Simulation summary

FeGe (iron germanide) [Pm-3m] was studied in DFT (r2SCAN), where its density of states N(E) averaged over approximately E_F ± 0.4 eV equals 0.411 states/eV per atom and its highest phonon frequency at q = 0 for the cell used in the calculation equals 299.7 cm⁻¹.
Within DFT (r2SCAN), In2AlGa3P4Sb2 [Cm] is found to have a density of states N(E) averaged over approximately E_F ± 0.4 eV of 0.044 states/eV per atom, a highest phonon frequency at q = 0 for the cell used in the calculation of 418.1 cm⁻¹ and a mixing energy relative to InGa2P2Sb and InAl2P2Sb in the Cm structure of 11.80 meV atom⁻¹.